Relaxed structures from a DFT study of CF2 adsorbed on GaAs(100)-(2×2), ending in As-S pairs

They can include metastable forms and reference structures, such as a clean host or a free molecule. Learned potentials proposed many of the starting structures, and made any amorphous part.

A slab (As36CF2Ga32H4S4), relaxed in r2SCAN+rVV10 with the first 36 atoms held:
79
Lattice="11.2952 0 0 0 11.2952 0 0 0 30" pbc="T T F"
H 3.928 4 5
H 10.191 4.471 5
H 9.575 9.648 5
H 4.544 10.119 5
As 6.583 0.917 6.046
As 1.889 1.906 6.046
As 0.935 6.565 6.046
As 7.536 7.554 6.046
As 3.643 3.648 6.442
As 10.476 4.823 6.442
As 9.291 9.296 6.442
As 4.828 10.471 6.442
Ga 2.82 0.202 7.57
Ga 5.652 2.622 7.57
Ga 0.201 2.829 7.589
Ga 2.623 5.642 7.589
Ga 8.467 5.849 7.57
Ga 0.004 8.27 7.57
Ga 5.848 8.477 7.589
Ga 8.271 11.29 7.589
As 9.883 1.412 8.9
As 7.059 4.236 8.859
As 4.236 7.059 8.9
As 1.412 9.883 8.859
As 4.236 1.412 9.121
As 9.883 7.059 9.121
As 1.412 4.236 9.159
As 7.059 9.883 9.159
Ga 0 0 10.432
Ga 5.648 0 10.432
Ga 2.824 2.824 10.432
Ga 8.471 2.824 10.432
Ga 0 5.648 10.432
Ga 5.648 5.648 10.432
Ga 2.824 8.471 10.432
Ga 8.471 8.471 10.432
As 1.458 1.357 11.842
As 7.021 1.445 11.837
As 4.293 4.201 11.845
As 9.819 4.292 11.843
As 7.105 7.006 11.846
As 1.387 7.106 11.838
As 9.926 9.834 11.844
As 4.18 9.931 11.859
Ga 11.274 2.821 13.083
Ga 2.876 5.687 13.127
Ga 5.641 8.456 13.111
Ga 8.457 11.268 13.126
Ga 5.647 2.81 13.375
Ga 8.455 5.637 13.418
Ga 0.039 8.499 13.375
Ga 2.804 11.287 13.435
As 9.872 1.408 14.42
As 1.417 4.248 14.384
As 4.232 7.122 14.517
As 6.999 9.889 14.483
As 9.945 7.054 14.85
As 4.243 1.433 14.882
As 7.065 4.171 14.886
As 1.389 9.874 14.917
Ga 11.204 0.241 16.046
Ga 2.582 2.915 16.019
Ga 5.449 5.674 16.004
Ga 8.444 8.671 15.979
Ga 8.573 2.557 16.084
Ga 0.266 5.546 16.056
Ga 2.981 8.394 16.191
Ga 5.725 11.137 16.166
S 10.442 3.686 17.203
S 3.66 4.761 17.257
S 9.349 10.448 17.257
As 6.799 7.331 17.376
S 4.444 9.685 17.389
As 7.649 0.772 17.588
As 0.796 2.041 17.558
As 2.037 6.458 17.585
C 7.968 6.178 18.214
F 7.65 4.996 18.68
F 9.157 6.506 18.653
